amorphous InGaZnO4 of low density (5.53 g/cm³), In atom (bonded to 6 O; 2.82 Å from the defect) at interstitial H (charge -1; as a hydroxyl; nearest metals Ga at 2.3 Å, Zn at 2.6 Å, In at 2.8 Å, In at 2.8 Å and Zn at 2.9 Å) by r2SCAN meta-GGA (remark: not checked against measurements; a learned potential made the glass; it may ionize in a larger cell; metals trap two of the electrons, and in HSE06 such forms are almost never as stable as charge +1; includes a lasting rearrangement of the glass; without the cell's charged background, about 0.2 eV higher per unit of positive charge; with the core hole its sign may differ) => initial-state In 1s core-level shift (CLS) from the mean In binding energy in the defect-free film 0.47 eV, initial-state ΔBE(In 1s) vs. the same atom without the defect 0.29 eV